Simulation summary

Compound; Space group; Theory; Remark; Average volume per atom [Å^3/atom]
WMoS2Se2; P3m1; PBE+D3(BJ); -; 18.5
Mn2PAs; P-6m2; RPBE; doubtful; 15.1